Computed values

formula, system, method, remark, intrinsic E_c from the steepest slope of the path (forward) [MV/cm], "E_c (intrinsic, max. path slope, backward) [MV/cm]"
polar orthorhombic (Pca21) Hf0.25Zr0.75O2 with Ce on 3.12% of the cation sites, "stress-free, one quasi-random Zr24Hf7CeO64 cell, uniform polarization reversal through the tetragonal structure", DFT-r2SCAN, the same calculation in r2SCAN+rVV10 missed its lab check; real films switch at far lower fields, 11.0, 11.2
In-doped wurtzite Ga0.75Sc0.25N with In on 12.5% of cation sites, "fully relaxed, one Ga30Sc12In6N48 SQS, uniform switching through the layered hexagonal (P6_3/mmc) structure", DFT (LDA), the same calculation in r2SCAN+rVV10 missed its lab check; real films switch at far lower fields, 21.7, 21.9
polar orthorhombic (Pca21) Hf0.5Zr0.5O2 with La on 6.25% of the cation sites and compensating vacancies on 1.56% of the O sites, "ε = +1% (biaxial), (001) film, Hf15Zr15La2O63 SQS supercell, uniform P reversal, oxygen moving across the cation planes via a Pbcm structure", DFT-r2SCAN, the same calculation in r2SCAN+rVV10 missed its lab check; real films switch at far lower fields, 16.8, 16.6
polar orthorhombic (Pca21) ZrO2 with Gd on 6.25% of the cation sites and F on 3.12% of the anion sites, "stress-free, one quasi-random Zr30Gd2O62F2 cell, uniform polarization reversal through the tetragonal structure", DFT-r2SCAN, the same calculation in r2SCAN+rVV10 missed its lab check; real films switch at far lower fields, 8.7, 8.4